{"formula": "ScCo2Sn", "sg": "P4/mmm", "xc": "DFT-HSE06", "electronic DOS in a window of about ±0.4 eV centered on the Fermi energy [states/eV per atom]": 0.285, "electron spin polarization in an energy window around EF [%]": 3.90, "GH [GPa]": 68.47, "Young's modulus (Voigt–Reuss–Hill average) [GPa]": 152.2, "elastic modulus C11 [GPa]": 205.3, "elastic modulus C12 [GPa]": 34.80}